Computed values

We ran PW91 on cubic MoC in Fm-3m (on the lattice of NbC) and found that its net magnetic moment is 0.00 μB/atom.
When SnSiO4 in P-421m ((001) biaxial strain, ε_∥ = +1.5%, ε_⊥ = 0) is calculated with PBE+D3, the mean electron effective mass is 0.25 m_e.
When La2TiO5 in Pnma (-2% biaxial strain in the (001) plane) is calculated with DFT (r2SCAN), the calculated smallest direct gap is 4.035 eV.
When HfZr2TiO8 in Cm is calculated with WC, the mean electron effective mass is 0.88 m_e.